Simulation summary

PBEsol gives In2Pt2AgCd in P-4m2, #115 a bulk modulus of 107 GPa. HSE06 predicts that copper(I) tetracyanoborate in P-43m, #215 (uniaxial strain ∥ [001]: -1.5%) has a lowest ω_opt(Γ) (< 0 if imaginary) of 88.27 cm-1. HSE06 gives Cu3AgRh2 in P4/mmm, #123 (at the lattice parameters of Rh2AgZn3) an average DOS within approximately ±0.2 eV of the Fermi level of 0.321 states/eV per atom, a spin polarisation of the electronic states near the Fermi level of -47.56 % and a maximum local spin moment of 0.941 μ_B. r²SCAN predicts that Sc4PSe3 in Pm-3m, #221 has a theoretical bandgap of 0.00 eV. WC predicts that IrRuHfY in I4/mmm, #139 has an average DOS within approximately ±0.4 eV of the Fermi level of 0.417 states/eV per atom. PET-OMAD-S (machine-learned potential) gives Nb3TiC2Sn2 in P3m1, #156 a G_H of 77.90 GPa, a Hill Young's modulus E_H of 199.1 GPa, an elastic constant C11 of 238.0 GPa, an elastic constant C12 of 91.82 GPa, an elastic constant C13 of 112.7 GPa and an elastic constant C33 of 236.2 GPa. r2SCAN+D3(BJ) gives diantimony trisulfide in P21/c, #14 (remark: without LO-TO splitting) a maximum zone-center phonon frequency (no LO-TO splitting) of 352 cm-1. HISS gives Ba2Se3S in P1 a theoretical bandgap of 2.02 eV. r²SCAN predicts that Ru3Zr5 in P4/mmm, #123 (uniaxial strain ∥ [110]: -2.25%) has an atomic volume of 18.5 Å³/atom. PBEsol gives Ir2ZnS4 in Fd-3m, #227 a conduction-band effective mass of 0.30 m0. PBEsol+D3 gives CaSr2O3 in P-3m1, #164 (biaxial ε_∥ = -1%, (0001) plane) a theoretical E_g^dir of 3.459 eV. PET-OMAD-S+D3(BJ) (machine-learned potential) predicts that Al2CO in R-3m (at 6 GPa) has a lattice thermal conductivity at 300 K, averaged over x, y and z of 25.43 W m⁻¹ K⁻¹, a κ_L perpendicular to c at 300 K of 27.69 W m⁻¹ K⁻¹, a c-axis lattice thermal conductivity at 300 K of 20.91 W m⁻¹ K⁻¹ and a direction-averaged lattice contribution to the thermal conductivity at 300 K with every element isotopically pure of 25.47 W m⁻¹ K⁻¹.